Computed values

Ni3WZn2 (P4/mmm, no. 123) | r2SCAN meta-GGA | formation energy per atom: -0.14 eV atom⁻¹
Ag2Cl3Na (I4/mmm, no. 139) | DFT (PBEsol) | conduction-band effective mass: 0.29 mₑ
CoFe3Ni3(11-20) slab (R3m, no. 160), 4.9-Å-thick slab | DFT (PBEsol) | surface energy per unit area: 2.68 J/m²
CuHfPt2 (I4/mmm, no. 139) | DFT (PBEsol) | stiffness matrix element C13: 180.6 GPa | stiffness matrix element C33: 331.3 GPa | stiffness matrix element C44: 105.3 GPa | Voigt-Reuss-Hill Poisson ratio ν_VRH: 0.327 | polycrystalline P-wave velocity: 4.434 km s⁻¹ | aggregate shear-wave velocity V_S: 2.248 km s⁻¹
AlO5Ti2 (Cmcm, no. 63) | DFT-LDA | average DOS within approximately ±0.4 eV of the Fermi level: 0.454 states/eV per atom
HfLa2MgO6(11-20) slab (R-3, no. 148), 5.7-Å-thick slab | HSE06 hybrid DFT | calculated E_g: 4.87 eV
NbRuTa2 (Fm-3m, no. 225), neutral Ru-site vacancy (V_Ru), 32-atom supercell | LDA (VWN) | average DOS within approximately ±0.4 eV of the Fermi level: 0.787 states/eV per atom
alpha-titanium, Rh at a substitutional site (Rh_Ti), substitution level 1/36 | HSE06 hybrid DFT | average DOS within approximately ±0.4 eV of the Fermi level: 0.733 states/eV per atom